SrGa5(10-10) surface (No. 191), 11.8 Å film
functional: optPBE-vdW
remark: doubtful: it includes the strain energy of another functional's geometry
surface formation energy: 0.71 J/m^2

Hf5Si3 (No. 193), Sb replacing Si (Sb_Si), 1 in 12
functional: DFT (r2SCAN)
lattice parameter a: 7.901 Å
lattice parameter c: 5.503 Å
mean distance between the dopant and its 11 nearest neighbours: 2.964 Å
ΔV_atom/V_atom: 1.547 %